Si2CGe (I-42d); DFT (PBEsol); bulk modulus B0: 133 GPa
ZrPtGe(110) (F-43m), 10.8 Å film; DFT (PBE) (remark: doubtful: it includes the strain energy of another functional's geometry); surface energy per unit area: 1.88 J/m^2
Ba3ZrHf2O9 (P4/mmm), Hf-site Bi (BiHf), 1 in 4; DFT (r2SCAN); ΔE_sub: 9.05 eV
PdPb2(101) (I4/mcm), 8.9 Å film; DFT (r2SCAN); N(E) within ~0.2 eV of EF: 0.521 states/eV per atom
ordered CaCd3Si0.5Ge0.5 (P4mm); DFT (PBE) (remark: doubtful: it includes the strain energy of another functional's geometry); alloy formation enthalpy from the P4/nmm parent compounds CaCd3Si and CaCd3Ge: 0.302 meV/atom
α-LiAlO2(11-20) (R-3m), 4.2 Å film; DFT (PBE); conduction band minimum below the vacuum level: 2.75 eV
HfZr5Au2Ag(100) (Fmm2), 9.2 Å film; DFT (r2SCAN); average nearest-neighbor distance: 2.877 Å; extent of the slab's atomic coordinates along the surface normal: 6.837 Å; minimum distance between any two atoms: 2.829 Å
TiMoSi2 (Pmm2), Si-site Ge (GeSi) (next to 2 Mo, 6 Si and 4 Ti), 1 in 16; DFT (LDA); ΔE_sub: 0.25 eV
rock-salt YAs (Fm-3m), (001) surface, 17.5 Å film; DFT (LDA); E_vac − EF: 4.37 eV
TaW2(10-10) (P-3m1), 7.9 Å film; DFT (PBEsol) (remark: doubtful: it includes the strain energy of another functional's geometry); surface energy per unit area: 3.68 J/m^2
6R-TaS2; r²SCAN+D3(BJ)-ATM+SOC; calculated E_gap: 0.00 eV
wurtzite CdSe(11-20) (P63mc), 6.4 Å film; PBE+D3(BJ); conduction band minimum below the vacuum level: 3.98 eV [experimental value: CdSe (wurtzite, P63mc): electron affinity = 4.95 eV (300 K)]
Hf2N2O (C2/c); DFT (r2SCAN); unit-cell edge length a: 9.514 Å; lattice parameter b: 5.384 Å; unit-cell parameter c: 5.715 Å; crystal density: 10.77 g/cc; average nearest-neighbor distance: 2.077 Å; β (conventional cell): 122.3 degrees
NiAg (P4/mmm); PW91 (remark: doubtful); N(E) within ~0.4 eV of EF: 1.132 states/eV per atom; spin polarization around the Fermi energy: -44.90 %
Ca2PbO4 (Pbam); DFT (PBEsol) (remark: doubtful: it includes the strain energy of another functional's geometry); E_form: -2.22 eV/atom
alpha-AuSe, sheet, 2 layers; PBE+D3; E_vac − EF: 5.00 eV
RuCoSi2 (P4/mmm); RPBE (remark: doubtful: it includes the strain energy of another functional's geometry); E_form: -0.42 eV/atom
Sn2PbSeTe2 (P3m1), neutral Pb vacancy (VPb), 24-atom cell; DFT (PBEsol); average displacement of first-nearest-neighbor atoms away from the defect site: 0.052 Å; greatest distance moved by any host atom: 0.218 Å
Ta4NbWCN5 (Pm); DFT (PBE); E_form: -0.95 eV/atom
Au2CdHfSn2 (R3m), (11-20) surface, 9.2 Å film; DFT (PBE); average nearest-neighbor distance: 2.801 Å; extent of the slab's atomic coordinates along the surface normal: 7.505 Å; minimum distance between any two atoms: 2.698 Å
cubic SrTiO3, Ti-site Ta (TaTi), 1 in 8; DFT (PBEsol) (remark: doubtful); ΔE_sub: 0.59 eV
GaSe, neutral Se vacancy (VSe) in a sheet, 36-atom cell; HSE06@PBE; calculated maximum gap around the Fermi energy: 1.339 eV; calculated occupied-unoccupied gap: 1.339 eV
LiZnPTe3Se (P1); DFT (PBEsol) (remark: doubtful: the cells may differ in a second way, such as a distortion that only some of them made, so their differences needn't come from the stated change); mh* (harmonic average over directions): 0.309 m₀
Ag(111), 4.7 Å film; PBE+D3 (remark: doubtful: it includes the strain energy of another functional's geometry); surface energy per unit area: 1.31 J/m^2 [experimental value: Ag (Fm-3m): mean surface energy = 1.12 J/m² (solid at melting point)]